DFT results

When a carbon–zirconium defect pair (C(Si)–Zr(Si)) in alpha-quartz silicon dioxide (net charge 0 e) is calculated with r²SCAN, the Bader effective charge of an individual O atom at a distance of 0.7 Å from the defect center is -1.25 e, the Bader effective charge of an individual O atom at a distance of 2.0 Å from the defect center is -1.39 e, the Bader effective charge of an individual O atom at a distance of 2.4 Å from the defect center is -1.40 e, the mean Bader charge on 2 O atoms at 2.6 Å from the defect centre is -1.42 e, the Bader effective charge of an individual O atom at a distance of 2.9 Å from the defect center is -1.44 e and the Bader effective charge of an individual O atom at a distance of 3.2 Å from the defect center is -1.45 e.

When a germanium–vacancy defect pair (Ge(Al)–Vac(O)) in corundum (aluminum oxide) (net charge -1 e) is calculated with r²SCAN (remark: the vacancy's electrons may be shared out unevenly), the Bader effective charge of an individual O atom at a distance of 2.7 Å from the defect center is -1.70 e, the mean Bader charge on 2 O atoms at 2.8 Å from the defect centre is -1.69 e, the Bader effective charge of an individual O atom at a distance of 2.9 Å from the defect center is -1.68 e, the Bader effective charge of an individual O atom at a distance of 3.1 Å from the defect center is -1.70 e, the Bader charge of one O atom 3.2 Å from the defect center (lower value of the 2 types at that distance) is -1.72 e and the q_Bader(O) for one atom 3.2 Å from the defect center (higher of 2 distinct values at this distance) is -1.64 e.

When a surface O atom (bonded to H, Zn and Ga; donating an H bond to F; 0.5 Å below the adsorbate-free surface's top heavy atom) beside reacted HF (split into F (on Ga) and H (on O)) on amorphous InGaZnO₄ with 6.9 OH groups/nm² (adsorbate coverage of 0.86 per nm²) is calculated with r2SCAN on r2SCAN+rVV10 geometries (remark: one small patch, and a learned potential made the glass; the surface is metastable, as it has a lower form; other products may be lower), the ground-state Bader charge of O is -1.28 e and the final-state partial charge on O from Bader analysis, including the charge of the core hole is -0.86 e.

When an O atom (in C5HF6O2; bonded to C, and to Hf of the surface; one of 2 alike) of reacted hexafluoroacetylacetone (enol) (split into C5HF6O2 (on Hf) and H (on O)) on bare monoclinic HfO2(-111) (coverage 0.76 per nm²) is calculated with r2SCAN on r2SCAN+rVV10 geometries (remark: other products may be lower; less sure, as electrons probably drifted into a level that the hole pulls down), the final-state partial charge on O from Bader analysis, including the charge of the core hole is -0.73 e and the number of electrons gained by the adsorbate on core-hole formation from Bader analysis, which overestimates the charge transfer is 0.20.

We ran r²SCAN on an oxygen–vacancy defect pair (O(P)–Vac(In)) in indium(III) phosphide (charge -2, atom: O with 3 In at 2.17 Å, part of the defect) and found that its ground-state Bader charge of O is -1.11 e.

When Cl on O's site in Cu2O (Pn-3m) (charge +1, atom: O with 4 Cu at 1.83 to 1.84 Å, 3.6 Å from the defect) is calculated with r²SCAN, the ground-state Bader charge of O is -1.10 e and the Bader charge difference Δq of O (defective minus pristine crystal) is 0.00 e.